DFT results

| Compound | Case | Method | Ca–O(carboxyl) distance [Å] | Ca–O(hydroxide) bond distance [Å] | Shortest calcium–water bond length [Å] | Longest Ca–O(aqua) distance [Å] |
|---|---|---|---|---|---|---|
| [Ca(C3H2O4)(OH)(H2O)5]⁻(aq) | capped trigonal prismatic, singlet, ligand bound by 1 carboxyl O; ligand, in any protonation state: malonate | B3LYP-D4/C-PCM with no outer waters | 2.355 | 2.401 | 2.429 | 2.515 |